First-principles data

When a gallium-on-phosphorus substitution in InP (charge -1, spin 1/2, about C1 symmetry, nucleus: In with 1 Ga at 2.52 Å and 3 P at 2.58 to 2.59 Å, 2.52 Å from the atom with the most spin) is calculated with DFT-HSE06 (remark: the isotropic part lacks core polarization), the principal ¹¹⁵In hyperfine coupling constant of smallest magnitude is -130 MHz, the principal ¹¹⁵In hyperfine coupling constant of intermediate magnitude is -131 MHz and the ¹¹⁵In hyperfine A-tensor eigenvalue with the largest absolute value is -134 MHz.